Rb₂HfCl₄Br₂ (space group C2/m), on the lattice of Cs2HfCl4Br2; hybrid DFT (HSE06); computed bandgap energy: 5.05 eV
AgTlS₂ (space group R3̄m); HISS+SOC; computed bandgap energy: 0.00 eV; vs measured: AgTlS2 (phase not stated): band gap = 1.1 eV
SrCoHgGa2 (space group P4/mmm); vdW-DF; computed bandgap energy: 0.00 eV
ordered Mg₀.₁₂₅Cd₀.₈₇₅O (space group Cm); PBE0@PBE; computed bandgap energy: 1.98 eV
Gd₃In₃Si (space group Imm2); DFT-PBEsol; computed bandgap energy: 0.00 eV
Rh7Al (space group Fm-3m), -0.75% biaxial strain in the (001) plane; BEEF-vdW; computed bandgap energy: 0.00 eV
CaGa₂Bi₂ (space group P6₃/mmc); hybrid DFT (HSE06); computed bandgap energy: 0.00 eV
La₂CdO₄ (space group Cmce), on the lattice of La2CuO4; hybrid DFT (HSE06); computed bandgap energy: 2.27 eV
BaAg₂InSe₄ (space group I4̄2m); DFT (LDA); computed bandgap energy: 0.00 eV
ordered Cd₀.₅Hg₀.₅SnSe₂ (space group P2/m); DFT-PBEsol; computed bandgap energy: 0.00 eV
MgTaPd6 (space group P4/mmm); DFT-PBEsol; computed bandgap energy: 0.00 eV
PbHgS₂ (space group I4̄2d); MN15-L; computed bandgap energy: 1.48 eV